Calculated properties

Within HISS, interstitial Ru in monoclinic hafnia [#14] (spin-polarized, total moment 2 μB at charge state +4 and 1 μB at charge state +3) (remark: an unsure charge correction; the host also self-traps holes; such values missed their lab check) is found to have a vertical PL energy, valence band hole captured by the defect at q = +3 of 0.31 eV and a Franck-Condon photoionization energy for hole release from charge +4 of 2.34 eV.